Computed values

A Te_Si center in silicon (Si) was studied in DD-RSH-CAM, where its d_min(Te–Si), q = +1 equals 2.61 Å, its Te off-site displacement, q = +1 equals 0.01 Å, its d_min(Te–Si), q = 0 equals 2.62 Å and its Te off-site displacement, q = 0 equals 0.05 Å.

Te on C's site in 3C-SiC (space group F-43m) was studied in HSE06 hybrid DFT, where its d_min(Te–Si), q = 0 equals 2.37 Å and its Te off-site displacement, q = 0 equals 0.02 Å.

Within r2SCAN meta-GGA, a Te_Ge center in ordered Ge0.25Si0.75 (space group P-4m2) (an ordered alloy) is found to have a d_min(Te–Si), q = 0 of 2.61 Å and a Te off-site displacement, q = 0 of 0.13 Å.